{"formula": "ordered K0.75Li0.25Ge", "sg": "Pnma, no. 62", "xc": "mBJ", "theoretical TB-mBJ bandgap [eV]": 1.94}